Q: What does rev-vdW-DF2//r²SCAN+rVV10 give for AlMe2Cl adsorbed on Ge(100)-(2×1), with one Cl on each dimer atom (coverage 0.78 per nm², intact) (remark: not checked against measurements; at best metastable, as a reacted form is lower in r2SCAN+rVV10)?
A: The E(adsorbate/surface) − E(surface) − ½E([AlMe2Cl]2) is 0.16 eV.

Task: estimate the LAK on r²SCAN geometries result for an O atom (bonded to 1 In, 1 Ga and 2 Zn; 3.48 Å from the defect) at interstitial H (charge -1; as a hydroxyl; nearest metals Zn at 2.5 Å, In at 2.7 Å, In at 2.7 Å, In at 2.9 Å and Ga at 3.1 Å) in amorphous oxide with a metal composition of In:Ga:Zn = 4:2:3 (remark: such values missed their lab check; a learned potential made the glass; it may ionize in a larger cell; metals trap two of the electrons, and in HSE06 such forms are almost never as stable as charge +1).
Answer: ¹⁷O C_Q 2.24 MHz

Q: What does ωB97M-V/SMD//B3LYP-D4 give for the second intermediate in the aqueous cleavage of the Si-O bond of Si(OH)3-OAl(OH)3⁻ (a cluster model of a silicate of Al) by HF with H3O⁺ (3 further explicit waters, etchant at 1 mol/L, its parts already together, associative path; at this point: adduct)?
A: The Wiberg bond order between the central Si and the leaving O is 0.78, the IAO partial charge of the central Si is 1.92 e, the IAO charge q(O) of the leaving atom is -1.07 e and the new-bond Si–F Wiberg index is 0.49.

Task: estimate the optB88-vdW//r²SCAN+rVV10 result for the reaction [C5H7O2]* + Mo(cht)(CO)3 → [C5H7O2]Mo(cht)(CO)2* + CO (Mo(cht)(CO)3 = tricarbonyl(cycloheptatriene)molybdenum) at a full inhibitor layer of acetylacetone (enol) (bound by Hacac + NH2* → C5H7O2* + NH3; 3.4 per nm²), less one molecule per cell, on amorphous Si3N4 with 4.3×10¹⁴ cm⁻² NH2 and 4.3×10¹⁴ cm⁻² NH (supercell area of 1.16 nm²) (remark: not checked against measurements; its edge-sharing tetrahedra may be unusually reactive; one patch of a glass that a learned potential made; the slab has a lower form).
Answer: reaction energy before product desorption, relative to the separated reactants 0.12 eV and net reaction energy with reactants and products at infinite separation 0.33 eV

Task: estimate the r2SCAN meta-GGA result for a Ti atom occupying a Hf lattice site paired with a native O interstitial (Ti_Hf–O_i) in m-hafnium(IV) oxide (charge state +2) (remark: such values missed their lab check, which had only other elements; the frozen core may make Hf's shifts 10 to 20% too large).
Answer: initial-state ΔBE(Hf 4f) vs. defect-free crystal (single atom at r = 3.1 Å from defect center) 0.58 eV, initial-state ΔBE(Hf 4f) vs. defect-free crystal (single atom at r = 3.3 Å from defect center) 0.62 eV, initial-state ΔBE(Hf 4f) vs. defect-free crystal (single atom at r = 3.5 Å from defect center) 0.63 eV and initial-state ΔBE(Hf 4f) vs. defect-free crystal (single atom at r = 3.7 Å from defect center) 0.41 eV

Q: What does rev-vdW-DF2//r²SCAN+rVV10 give for the reaction Mo(cht)(CO)3 → Mo(cht)(CO)2* + CO (Mo(cht)(CO)3 = tricarbonyl(cycloheptatriene)molybdenum) at a full inhibitor layer of bis(dimethylamino)dimethylsilane (bound by SiMe2(NMe2)2 + H* → SiC4H12N* + C2H7N; 2.1 per nm²), less one molecule per cell, on a-SiO2 slab with 4.1 surface OH per nm² (supercell area of 1.45 nm²) (remark: not checked against measurements; one patch of a glass that a learned potential made; the reference layer relaxed to a lower form; the separated products may be too high; the slab has a lower form)?
A: The net reaction energy with reactants and products at infinite separation is 1.55 eV.

Q: What does r2SCAN meta-GGA give for an O atom (bonded to 2 In and 1 Ga; 3.22 Å from the defect) at interstitial H (charge +1; as a hydroxyl; nearest metals Ga at 2.4 Å, Zn at 2.8 Å, In at 2.8 Å, In at 3.4 Å and In at 3.5 Å) in amorphous In-Ga-Zn oxide (In:Ga:Zn = 2:3:1) (remark: not checked against measurements; a learned potential made the glass; without the cell's charged background, about 0.2 eV higher per unit of positive charge; with the core hole its sign may differ)?
A: The O 1s binding energy shift in the initial-state approximation, relative to the O mean in the pristine film is -0.02 eV and the initial-state O 1s core-level shift (CLS) from the same atom's binding energy in the pristine structure is 0.14 eV.

Q: What does harmonic transition-state theory on rev-vdW-DF2 give for the reaction (Cp)* → cyclo[CCHCHCHCH]* + H* on Si-terminated ZrSi2(021) (axes c < a < b) (remark: this method missed its lab check on barriers)?
A: The log10(k1/s⁻¹), forward step, T = 200 °C is 3.6, the log10(k1/s⁻¹), forward step, T = 300 °C is 5.3, the log10(k1/s⁻¹), forward step, T = 400 °C is 6.5 and the 300 °C reverse rate constant per site at unit coverages, log10(k/s⁻¹) is 0.7.

Q: What does r²SCAN+rVV10 give for the etch step *MoCl2 + *Cl → MoCl3(g) (the Mo is an adatom, and takes Cl from the terrace) on Mo(110) with 0.9×10¹⁴ cm⁻² Cl adsorbed on the terrace (cell area 1.12 nm²) (remark: other bonds change too)?
A: The change in zero-point energy from initial state to transition state is -0.02 eV.

Task: estimate the PBE0-D3(BJ)//ωB97X-D3(BJ) result for the gas-phase reaction Ru(C2H5)Cp(CO) + Si(NH2)4 → RuH(NHSi(NH2)3)(C2H5)Cp(CO) (second reactant: a molecular model of an amino group; surface modeled: silicon nitride) (remark: not checked against measurements).
Answer: H(TS) − H(separated reactants) at 298 K on the singlet (S = 0) surface 81.6 kJ mol⁻¹

Q: What does LAK give for La on Zr's site in a stack of orthorhombic Hf0.5Zr0.5O2 between W(001) electrodes with 6.0 more O per nm² (7.5×10¹³ defects/cm² in orthorhombic Hf0.5Zr0.5O2, on a site with 7 O neighbors, 8.0 Å from the electrode's surface plane at interface 1) (remark: one site in one model)?
A: The defect charge state with EF aligned to the electrode Fermi level is -1 e, the defect-induced gain in Bader electrons of the electrode is -0.42 and the net atomic charge of La from Bader analysis is 2.18 e.

Task: estimate the PBE0-D3(BJ) result for the gas-phase reaction [Mo(NEtMe)4]2 → 2 Mo(NEtMe)4 (remark: not checked against measurements; the dimer is a loose pair).
Answer: Δ_dissH(298 K) 28.7 kJ mol⁻¹ and ΔS of reaction at T = 298 K and p = 1 bar 183 J/(mol K)

Task: estimate the PBE0-D3(BJ)//ωB97X-D3(BJ) result for the gas-phase dissociative ionization e⁻ + GaCl(NMe2)2 → Ga(NMe2)2⁺ + Cl + 2 e⁻ (remark: not checked against measurements).
Answer: thermochemical onset at 0 K 10.72 eV

Q: What does r2SCAN meta-GGA give for B segregated to the coincidence interface between Ru(0001) and Ta-terminated TaN(0001) in the WC structure (preferred interstitial site, one solute in every 1.01 nm², 16:13 surface cells coincident, 13.9° twist, TaN lattice strained by 2.2% and 2.2%) (remark: not checked against measurements; an idealized interface, with no sites tried inside the TaN)?
A: The segregation energy relative to an interstitial site in bulk Ru (negative = favorable segregation) is -1.73 eV.

Q: What does rev-vdW-DF2 give for adsorbed atomic H on Si-terminated Mo3Si(110)?
A: The shortest H–Mo bond length between adsorbate and surface is 1.93 Å.

Task: estimate the B2GP-PLYP-D3(BJ)//ωB97X-D3(BJ) result for the gas-phase dissociative electron attachment e⁻ + AlCl2(NHMe) → AlCl2⁻ + NHMe (remark: not checked against measurements).
Answer: thermochemical onset at 0 K 2.01 eV